DFT results

PbCdSnS₃ in #156, +0.75% isotropic strain within the (0001) plane
functional: MS2
calculated band gap: 0.57 eV